Computed values

We ran r²SCAN on Si_Ga with added H near the a-HfO2/a-InGa3Zn2O8 interface (z = 3.0 Å into amorphous InGa3Zn2O8, with z = 0 at interface 1) (remark: one site in one model; this method missed its lab check) and found that its O–H separation at charge state +2 is 0.969 Å, its harmonic O-H stretch wavenumber, charge state +2 is 3706 cm⁻¹, its anharmonic O–H stretching frequency, charge state +2 is 3534 cm⁻¹, its O-D stretch frequency in the harmonic approximation, charge state +2 is 2698 cm⁻¹ and its O-D stretch frequency including anharmonicity, defect charge +2 is 2606 cm⁻¹.